[the study of adsorption in HSE06+D4 (starting from r2SCAN's structures)] calcite-type CrBO3 (10-14) surface, slab: large: NH3 adsorption energy (HSE06+D4) = -1.83 eV
[r2SCANh] Ge2MoN4 [#194]: net spin moment = 0.00 μB per atom